Calculated properties

r²SCAN+rVV10 run on a free-standing (111) film of 5 cation layers cut from non-polar orthorhombic (Pbcn) Hf0.5Zr0.5O2, indexed on a 4.9 × 5.7 × 5.2 Å cell, Hf and Zr in alternate planes, with 1 HF taken up on each face per 48 Å² cell (remark: not checked against measurements; it may have no barrier to the lower form; sensitive to the arrangement of H; only metastable) finished: average bond length of 2-fold cation-coordinated OH at the termination with the higher vacuum level = 2.15 Å, avg. Bader charge of 2-fold cation-coordinated OH on the slab face with higher E_vac = -0.67 e